Computed values

With ωB97M-V//ωB97X-D3(BJ), we obtain for the gas-phase dissociation SnMe2(NH2)2⁺ → SnMe(NH2)2 + CH3⁺ (remark: not checked against measurements) a D(0 K) of 4.51 eV.

With ωB97M-V//ωB97X-D3(BJ), we obtain for anion dissociation (PO$_{2}$Cl⁻ → PO$_{2}$ + Cl⁻, gas phase) (remark: not checked against measurements) a D(0 K) of 2.01 eV.

With ωB97M-V//ωB97X-D3(BJ), we obtain for the gas-phase dissociation n-C4F9⁺ → C2F5 + C2F4⁺ (parent molecule: nonafluorobutyl radical) (remark: not checked against measurements) a D(0 K) of 2.49 eV.

Calculations on the gas-phase dissociation NbF4(NCO)⁺ → NbF4 + NCO⁺ with ωB97M-V//ωB97X-D3(BJ) (remark: not checked against measurements) yield a D(0 K) of 4.67 eV.

With ωB97M-V//ωB97X-D3(BJ), we obtain for removal of one neutral bromine atom from gaseous CoBr(CO)$_{3}$⁻ to leave Co(CO)$_{3}$⁻ (remark: not checked against measurements; far from the other functionals; the double hybrid and the other functionals disagree) a D(0 K) of 3.54 eV.

With ωB97M-V//ωB97X-D3(BJ), we obtain for the gas-phase dissociation TiCl3(NEtMe)⁻ → TiCl3 + NEtMe⁻ (remark: not checked against measurements) a D(0 K) of 4.65 eV.

Calculations on the gas-phase fragmentation of the rearranged CrOCl$_{4}$⁺ cation to CrCl$_{4}$⁺ and atomic oxygen with ωB97M-V//ωB97X-D3(BJ) (remark: not checked against measurements; the double hybrid and the other functionals disagree) yield a D(0 K) of 3.02 eV.

Calculations on the gas-phase dissociation nBuOH⁺ (rearranged) → nBu⁺ (rearranged) + OH (parent molecule: 1-butanol) with ωB97M-V//ωB97X-D3(BJ) (remark: not checked against measurements) yield a D(0 K) of 1.51 eV.